First-principles data

PdNb₅ [Cmmm] / HSE06 / cell volume per atom: 17 Å³/atom
BiAgSrBa [F4̄3m], +4.5% biaxial strain parallel to (111), zero out-of-plane strain / HSE06 / frequency of the lowest Γ-point optical mode (negative values denote imaginary frequencies): 40.84 cm⁻¹